Simulation summary

We ran r²SCAN on an O atom (bonded to 3 In at 2.10 to 2.14 Å) in non-crystalline InGaZnO4 formed by cooling at 3 kelvin per picosecond (defect-free, quenched sample 4) (remark: such values missed their lab check; a learned potential made the glass) and found that its C_Q(¹⁷O) is 4.22 MHz and its electric-field-gradient (EFG) asymmetry η is 0.50.